Calculated properties

PBEsol+DMFT run on TiFeIrIn (F-43m), Pt substituting for Ir, 1 in 8 finished: long-time d-shell moment in the paramagnet (maximum over sites) = 0.532 Bohr magnetons, maximum short-time (τ = 0) d-shell moment = 1.810 Bohr magnetons
PBEsol+DMFT run on MnAgZn (P4/nmm), neutral zinc vacancy, 24-atom cell finished: long-time d-shell moment in the paramagnet (maximum over sites) = 3.181 Bohr magnetons, maximum short-time (τ = 0) d-shell moment = 3.411 Bohr magnetons
PBEsol+DMFT run on FePtNi2 (I4/mmm) finished: long-time d-shell moment in the paramagnet (maximum over sites) = 2.552 Bohr magnetons, maximum short-time (τ = 0) d-shell moment = 2.780 Bohr magnetons
PBEsol+DMFT run on MoPd9Ag2 (P4/mmm) finished: long-time d-shell moment in the paramagnet (maximum over sites) = 0.457 Bohr magnetons, maximum short-time (τ = 0) d-shell moment = 1.905 Bohr magnetons